Simulation summary

At the r2SCAN meta-GGA level, Mn5Fe3 (space group Cmmm, orthorhombic) shows a spectral position of the reflectivity minimum of 480 nm and a reflectance at the local minimum of the reflection spectrum of 53 %.
At the r2SCAN meta-GGA level, Ca2Al3Ge (space group R-3m, rhombohedral) shows a spectral position of the reflectivity minimum of 460 nm and a reflectance at the local minimum of the reflection spectrum of 54 %.
According to r2SCAN meta-GGA, YbIn (space group Pm-3m) has a spectral position of the reflectivity minimum of 670 nm and a reflectance at the local minimum of the reflection spectrum of 48 %.
According to r2SCAN meta-GGA, Mg2Ir3Si (space group R-3m) has a spectral position of the reflectivity minimum of 450 nm and a reflectance at the local minimum of the reflection spectrum of 54 %.
According to r2SCAN meta-GGA, MgCu2-type YNi2 has a spectral position of the reflectivity minimum of 460 nm and a reflectance at the local minimum of the reflection spectrum of 52 %.
At the r2SCAN meta-GGA level, Sc4Pt2AgAu (space group R-3m, rhombohedral) shows a spectral position of the reflectivity minimum of 460 nm and a reflectance at the local minimum of the reflection spectrum of 22 %.
According to r2SCAN meta-GGA, SrCuGe (space group I41md) has a spectral position of the reflectivity minimum of 390 nm and a reflectance at the local minimum of the reflection spectrum of 24 %.
At the r2SCAN meta-GGA level, La4AuIn3 (space group P4/mmm, tetragonal) shows a spectral position of the reflectivity minimum of 740 nm and a reflectance at the local minimum of the reflection spectrum of 57 %.
According to r2SCAN meta-GGA, Zr5MoRh4 (space group P4/mmm, tetragonal) has a spectral position of the reflectivity minimum of 420 nm and a reflectance at the local minimum of the reflection spectrum of 44 %.
According to r2SCAN meta-GGA, Sr3Sc2In9 (space group Immm) has a spectral position of the reflectivity minimum of 490 nm and a reflectance at the local minimum of the reflection spectrum of 52 %.
According to r2SCAN meta-GGA, Ca2Au3Ga4Sn (space group P-4m2, tetragonal) has a spectral position of the reflectivity minimum of 700 nm and a reflectance at the local minimum of the reflection spectrum of 53 %.
At the r2SCAN meta-GGA level, Sc3RhAg2 (space group Cmmm, orthorhombic) shows a spectral position of the reflectivity minimum of 480 nm and a reflectance at the local minimum of the reflection spectrum of 29 %.
At the r2SCAN meta-GGA level, Ti2CuB2 (space group Cmmm, orthorhombic) shows a spectral position of the reflectivity minimum of 440 nm and a reflectance at the local minimum of the reflection spectrum of 41 %.
According to r2SCAN meta-GGA, Ba3LaZn4 (space group P4/mmm, tetragonal) has a spectral position of the reflectivity minimum of 740 nm and a reflectance at the local minimum of the reflection spectrum of 56 %.
According to r2SCAN meta-GGA, ScAl3 (space group I4/mmm, tetragonal) has a spectral position of the reflectivity minimum of 420 nm and a reflectance at the local minimum of the reflection spectrum of 53 %.
According to r2SCAN meta-GGA, CaZnSi2 (space group Cmcm, orthorhombic) has a spectral position of the reflectivity minimum of 470 nm and a reflectance at the local minimum of the reflection spectrum of 45 %.
According to r2SCAN meta-GGA, LaCo2Al5 (space group Immm) has a spectral position of the reflectivity minimum of 560 nm and a reflectance at the local minimum of the reflection spectrum of 46 %.
At the r2SCAN meta-GGA level, TiMnIr2 (space group Fm-3m, cubic) shows a spectral position of the reflectivity minimum of 740 nm and a reflectance at the local minimum of the reflection spectrum of 50 %.
According to r2SCAN meta-GGA, TiCo2Cu (space group Fm-3m, cubic) has a spectral position of the reflectivity minimum of 630 nm and a reflectance at the local minimum of the reflection spectrum of 50 %.
At the r2SCAN meta-GGA level, ScRhAuZn (space group F-43m) shows a spectral position of the reflectivity minimum of 540 nm and a reflectance at the local minimum of the reflection spectrum of 39 %.
According to r2SCAN meta-GGA, TiSnAs (space group P4/nmm, tetragonal) has a spectral position of the reflectivity minimum of 570 nm and a reflectance at the local minimum of the reflection spectrum of 49 %.
At the r2SCAN meta-GGA level, Ca2NiAl3 (space group P63/mmc) shows a spectral position of the reflectivity minimum of 540 nm and a reflectance at the local minimum of the reflection spectrum of 53 %.
According to r2SCAN meta-GGA, ErNi2B2C (space group I4/mmm) has a spectral position of the reflectivity minimum of 500 nm and a reflectance at the local minimum of the reflection spectrum of 47 %.
At the r2SCAN meta-GGA level, Sc3N2S (space group P-3m1, trigonal) shows a spectral position of the reflectivity minimum of 510 nm and a reflectance at the local minimum of the reflection spectrum of 12 %.
According to r2SCAN meta-GGA, Ca3ScHf2As6 (space group C2/m, monoclinic) has a spectral position of the reflectivity minimum of 410 nm and a reflectance at the local minimum of the reflection spectrum of 26 %.
At the r2SCAN meta-GGA level, HfTiNi (space group Cmcm) shows a spectral position of the reflectivity minimum of 420 nm and a reflectance at the local minimum of the reflection spectrum of 47 %.